DFT results

SrCaCo₄Ga₄ (F222), 1 + 1 superlattice | HSE (remark: doubtful) | directionally averaged hole effective mass (harmonic mean): 0.307 m₀
Sr₂FeCuO₄ (C2/m), 2 + 2 superlattice | HSE (remark: not the ground state) | directionally averaged hole effective mass (harmonic mean): 0.893 m₀ | max. atomic spin moment ms: 2.674 Bohr magnetons
Na₂Sr₂ZnHgBi₂ (P-4m2), 1 + 1 superlattice | HSE | directionally averaged hole effective mass (harmonic mean): 0.207 m₀
SrCaGe₂O₆ (P4/mmm), 1 + 1 superlattice | HSE (remark: doubtful) | directionally averaged hole effective mass (harmonic mean): 0.915 m₀
AlGaTeSSe (Pc), 2 + 2 superlattice | r²SCAN | directionally averaged hole effective mass (harmonic mean): 0.578 m₀
Cu₂InAlS₂TeSe (P1), 1 + 1 superlattice | r²SCAN | directionally averaged hole effective mass (harmonic mean): 0.406 m₀
Ag₂ScAlO₄ (P2/m), 1 + 1 superlattice | GGA-PBEsol | directionally averaged hole effective mass (harmonic mean): 0.851 m₀ | Hill shear modulus: 50.12 GPa | aggregate Young's modulus Y (VRH): 135.4 GPa | Hill-averaged Poisson ratio: 0.350 | polycrystalline longitudinal sound velocity: 6.035 km/s | shear sound speed (polycrystalline): 2.895 km/s
Li2TaNbFe2Sn2 (Pmn21), 2 + 2 superlattice | mBJ (remark: doubtful) | directionally averaged hole effective mass (harmonic mean): 0.906 m₀